[r²SCAN] Sr5NiPd2Zn2 in Cmcm: elastic shear modulus = 17 GPa, Young's modulus E = 43 GPa
[r2SCAN+rVV10] La2IrSi3 in P6/mmm: elastic shear modulus = 65 GPa, Young's modulus E = 163 GPa
[r2SCAN+rVV10] BiVS3 in Pnma: elastic shear modulus = 32 GPa, Young's modulus E = 79 GPa
[r²SCAN] Mg3SnMo6O16 in R-3m: elastic shear modulus = 62 GPa, Young's modulus E = 161 GPa
[r2SCAN+rVV10] ScSbS3 in P21/m: elastic shear modulus = 19 GPa, Young's modulus E = 49 GPa
[r²SCAN] Zr2TeO6 in P21/c: elastic shear modulus = 54 GPa, Young's modulus E = 136 GPa
[r²SCAN] ordered TiSiSe0.5S0.5 in P4mm: elastic shear modulus = 75 GPa, Young's modulus E = 184 GPa
[r²SCAN] Zr5N6 in C2/m: elastic shear modulus = 147 GPa, Young's modulus E = 360 GPa